1. monoclinic C8H20ClLiO8 (#15): DFT-r2SCAN r2SCAN Eg w/o SOC 6.36 eV